Computed values

otherwise clean InSb(110), reaction Cl* + H* → HCl(g) (recombinative desorption) at two bonded surface atoms (In-Cl and Sb-H), 1.80 nm² cell | r²SCAN+rVV10 (remark: not checked against measurements) | reaction energy to the separated products 0.99 eV | reaction energy with products still adsorbed 0.53 eV | desorption energy of the gaseous product 0.46 eV
Ti-doped t-Hf0.75Zr0.25O2 (P42/nmc, 6.25% Ti on cation sites), stress-free, one quasi-random Hf23Zr7Ti2O64 cell | r²SCAN (remark: not checked against measurements; the tetragonal cell is distorted, and is tetragonal only on average; the cell is held, and may deform if free) | tr(ε_∞)/3 4.87
θ-Al2O3, complex of Mg incorporated on the Al sublattice and Si incorporated on the Al sublattice, charge -1, spin 1/2, on the Al site with 4 O at a mean 1.77 Å and the Al site with 6 O at a mean 1.93 Å, about C1 symmetry, nucleus: Al with 4 O at 1.77 to 1.82 Å, 2.56 Å from the atom with the most spin | PBEsol on HSE06 geometries (remark: this charge is never the stable one; the isotropic part lacks core polarization) | ²⁷Al Fermi contact coupling A_iso 145 MHz | axial part b of the aluminum-27 hyperfine interaction (A∥ = A_iso + 2b) 12.7 MHz
the intermediate in the aqueous cleavage of the Si-O bond of SiF-O at a corner of the cube Si8O12, whose other corners bear H (a cluster model of SiO2) by F⁻, 3 further explicit waters, etchant at 1 mol/L, associative path; at this point: adduct | B3LYP-D4/C-PCM | Si–O distance to the leaving group 1.658 Å
Ni2Si (space group #62), Li diffusion by exchange with a vacancy, on Ni's site, paired with a vacancy of Ni, axes b < a < c | PBEsol on r²SCAN geometries (remark: not checked against measurements) | E_b(solute–vacancy), with E_b > 0 for attraction 0.11 eV
AlN, complex of Li incorporated on the Al sublattice and a N vacancy, charge -2, spin 1/2, about Cs symmetry, nucleus: N with 3 Al at 1.83 Å and 1 Li at 2.02 Å, 4.87 Å from the atom with the most spin | PBEsol on HSE06 geometries | isotropic part of the nitrogen-14 hyperfine tensor 3.61 MHz | ¹⁴N anisotropic hyperfine constant b (A∥ = a + 2b) 0.32 MHz | ¹⁴N nuclear quadrupole coupling constant -0.41 MHz | integrated spin magnetization in the atom's Voronoi volume 0.007 electrons
gas-phase ligand-exchange intermediate (reactants HfF4 + BCl3, products HfClF3 + BCl2F), singlet, with both the old and the new bonds | PW6B95-D3(BJ)//ωB97X-D3(BJ) (remark: not checked against measurements) | enthalpy relative to the separated reactants at 298 K -51.7 kJ/mol
C (space group #227), Mg-vacancy complex, charge -1, spin 3/2, about C2h symmetry | DD-PBE0 on HSE06 geometries (remark: the ground state is unsure) | spin population summed over all C atoms 2.89 electrons | spin population summed over all Mg atoms 0.12 electrons
bare W(110), F atom (in CF; bonded to C) of reacted CF3 (split into CF (on W) and 2 × F (on W)), coverage 0.88 per nm² | r²SCAN+rVV10 (remark: other products may be lower) | interatomic distance between bonded F and C atoms 1.36 Å | height relative to the topmost heavy atom of the surface before adsorption 2.6 Å
interstitial H near the interface of amorphous HfO2 on amorphous SiO2, 1.8 Å into the amorphous HfO2 from interface 1, bonded to 1 O at charge +1, bonded to 2 Hf at charge -1, Fermi level at the VBM of amorphous HfO2, against H2 molecules | r²SCAN (remark: one site in one model; not checked against measurements) | formation energy for a defect charge of -1 3.81 eV
solid Cr(C15H22)(CO)3 (C15H22 has SMILES Cc1ccc2c(c1)C(C)(C)CCCC2C), molecular crystal, space group P212121, 4 formula units per primitive cell | r²SCAN-D4//rev-vdW-DF2 (remark: the same calculation in rev-vdW-DF2 missed its lab check on differences between like compounds) | sublimation energy excluding zero-point and thermal contributions 115.4 kJ/mol | heat of sublimation at 298 K (approximated as static energy − 2RT) 110.5 kJ/mol | D4 London dispersion contribution to the sublimation energy (no vibrations) 69.9 kJ/mol
interstitial B at the Σ11 (113)[1-10] symmetric tilt grain boundary in fluorite CoSi2, one solute atom per 0.94 nm² | r²SCAN (remark: not checked against measurements; it's nearly two separate defects in one place; on the faces it's nearly two separate defects; the fracture surfaces are metastable; may depend strongly on the coverage; the host has moments that may be an artifact; a host atom has crossed to the other face) | free-surface segregation energy from its most stable form, which pushes one Co off its site into an interstice, in bulk CoSi2 (negative if bound) (solute left where the cleavage finds it) 0.35 eV
bare zinc-blende ZnS(110), intact adsorbed acetic acid, coverage 0.82 per nm² | r²SCAN on r²SCAN+rVV10 geometries | change in vacuum level on adsorption (after minus before) -0.64 eV
dangling bond of N3≡Si• type near the Si3N4 interface with both polar faces of Al0.25Ga0.75N, 1.0 Å into the amorphous Si3N4 from interface 2, the N face, (000-1), of Al0.25Ga0.75N against Si3N4, total charge 0, reaction: Si-H + H2O → Si-OH + H2 | r²SCAN + transition-state theory with a kT/h prefactor (remark: one path at one site in one model; not checked against measurements) | decadic logarithm of the forward rate constant in 1/s, corrected for zero-point energy, at 125 °C -6.9 | decadic logarithm of the forward rate constant in 1/s, corrected for zero-point energy, at 400 °C 1.5 | log10 k_r (s⁻¹, ZPE-corrected, T = 125 °C) -5.0 | log10 k_r (s⁻¹, ZPE-corrected, T = 400 °C) 2.5
β-Ga2O3 (space group C2/m), Li on Ga's site next to S on O's site, charge -1, spin 1/2, on the Ga site with 4 O at a mean 1.84 Å and the O site with 3 Ga at a mean 1.91 Å, about Cs symmetry | DD-PBE0 on HSE06 geometries (remark: this charge is never the stable one) | spin population summed over all Ga atoms 0.00 electrons | spin population summed over all Li atoms 0.01 electrons | spin population summed over all O atoms 0.24 electrons | spin population summed over all S atoms 0.75 electrons
the reaction CH3CH(CH3)OH* → CH3CH(CH3)O* + H* on Ru(0001) precovered with 1.3 cod per nm², 1.59 nm² cell, cod: 1,5-cyclooctadiene | harmonic transition-state theory on r²SCAN+rVV10//rev-vdW-DF2 (remark: the same calculation in rev-vdW-DF2 missed its lab check on clean surfaces' barriers; any barrier to entering the layer is left out; may be too fast, as any rise to the separated fragments isn't counted) | log10 of the unblocked reaction probability per gas-surface encounter at 300 °C (no blocking by the layer) -0.1